Computed values

When the (100) SrNi2V2O8 surface (space group I41cd) (V-terminated, with O beneath, from the bulk band edges) is calculated with HSE06 hybrid DFT, the ionization energy is 7.80 eV.
When the (001) M'-type DyTaO4 surface (O-terminated, with O and DyTa beneath, from the bulk band edges) is calculated with HSE06 hybrid DFT (remark: 4f levels left out), the ionization energy is 8.68 eV.
When the (21-30) wurtzite AlP surface (AlP-terminated, with AlP beneath, from the bulk band edges) is calculated with HSE06 hybrid DFT, the ionization energy is 6.09 eV.
We ran r2SCAN+rVV10 on the (210) ordered Mg0.75Hg0.25Te surface (space group P-43m) (terminated by Hg (out of MgHg), with a half-occupied layer of Te, a half-occupied layer of Mg and 2 Te beneath, from the bulk band edges) and found that its ionization energy is 5.67 eV.
When the (10-10) ordered Ba0.5Ca0.5As surface (space group P-6m2) (Ca-terminated, with 2 As beneath, from the bulk band edges) is calculated with HSE06 hybrid DFT, the ionization energy is 2.59 eV.
We ran HSE06 hybrid DFT on the (10-10) CsNiBr3 surface (space group P63/mmc) (Cs-terminated, with Br beneath, from the bulk band edges) and found that its ionization energy is 6.19 eV.
We ran r2SCAN meta-GGA on the (001) Sr2CuWO6 surface (space group I4/m) (terminated by a half-occupied layer of Sr, with O beneath, from the bulk band edges) and found that its ionization energy is 3.06 eV.
We ran HSE06 hybrid DFT on the (010) Zn2MnTe3 surface (space group Cc) (ZnMnTe2-terminated, with Zn2Te2 beneath, from the bulk band edges) and found that its ionization energy is 5.80 eV.
We ran HSE06 hybrid DFT on the (001) ordered Cd0.5Zn0.5Se surface (space group P-4m2) (terminated by a half-occupied layer of Cd, with Se beneath, from the bulk band edges) and found that its ionization energy is 5.74 eV.
When the (11-20) surface of BiScO3 (space group R3c) (ending in O over O and O, from the bulk band edges) is calculated with HSE06 hybrid DFT, the ionization energy is 7.12 eV.
When the (311) half-Heusler YPtSb surface (Pt-terminated, with Sb beneath, from the bulk band edges) is calculated with r2SCAN meta-GGA, the ionization energy is 4.47 eV.
When the (10-1) surface of Ca2MnWO6 (space group P21/c) (ending in O over O, O and Ca, from the bulk band edges) is calculated with r2SCAN+U, the ionization energy is 5.49 eV.
We ran r2SCAN meta-GGA on the (001) surface of RuSbTe (space group P21) (ending in Sb over Te, from the bulk band edges) and found that its ionization energy is 5.03 eV.
We ran HSE06 hybrid DFT on the (0001) surface of CdCl2-type NiI2 (space group R-3m) (ending in I over Ni, from the bulk band edges) and found that its ionization energy is 6.36 eV.
When the (101) In2Se5 surface (space group I4/m) (Se-terminated, with In, Se and Se beneath, from the bulk band edges) is calculated with HSE06 hybrid DFT, the ionization energy is 6.04 eV.
When the (101) surface of La2Te4O11 (space group C2/c) (ending in Te over O, from the bulk band edges) is calculated with r2SCAN meta-GGA, the ionization energy is 5.80 eV.
When the (001) Ba2ZnSi2O7 surface (space group C2/c) (terminated by a half-occupied layer of ZnO, with O beneath, from the bulk band edges) is calculated with r2SCAN meta-GGA, the ionization energy is 6.94 eV.
We ran HSE06 hybrid DFT on the (010) Ba2LaTaO6 surface (space group P21/c) (O-terminated, with O and Ba2LaTaO2 beneath, from the bulk band edges) and found that its ionization energy is 6.42 eV.
We ran HSE06 hybrid DFT on the (010) YMnAlO5 surface (space group Pbam) (terminated by a half-occupied layer of Y, with a half-occupied layer of O, a half-occupied layer of O, a half-occupied layer of Y and Al beneath, from the bulk band edges) and found that its ionization energy is 6.58 eV.
When the (001) C10H8CoN2S2 surface (space group C2/c) (terminated by H (out of CHS), with H, C, CS (out of CHS) and C beneath, from the bulk band edges) is calculated with r2SCAN+rVV10, the ionization energy is 4.96 eV.
We ran HSE06 hybrid DFT on the (100) PdP2 surface (space group C2/c) (P-terminated, with Pd beneath, from the bulk band edges) and found that its ionization energy is 5.60 eV.
When the (101) chalcopyrite CuAlSe2 surface (space group I-42d) (Se-terminated, with Al, Se and Al beneath, from the bulk band edges) is calculated with r2SCAN meta-GGA, the ionization energy is 5.39 eV.
When the (010) WO3 surface (space group P21/c) (W-terminated, with O beneath, from the bulk band edges) is calculated with HSE06 hybrid DFT, the ionization energy is 9.48 eV.
When the (100) Cs2MoS4 surface (space group Pnma) (CsS-terminated, with CsS2 beneath, from the bulk band edges) is calculated with HSE06 hybrid DFT, the ionization energy is 5.63 eV.